K2MgMo2O8·2H2O (P-1): theory against experiment

### Density
| source | value | notes |
|---|---|---|
| DFT-r2SCAN | 3.05 g/cm³ | calculated |
| r2SCAN+rVV10 | 3.13 g/cm³ | calculated |
| lab | 3.037 g/cm³ | triclinic, X-ray density, X-ray powder diffraction |